Within HISS, an As vacancy with added S near the Al2O3/As-terminated In0.5Ga0.5As(001) interface (1.1 Å into the In0.5Ga0.5As from interface 1, the upper As-terminated (001) face of In0.5Ga0.5As against Al2O3) (remark: one site in one model; shallow levels aren't counted) is found to have a sole stable charge state within the In0.5Ga0.5As band gap of 1 e.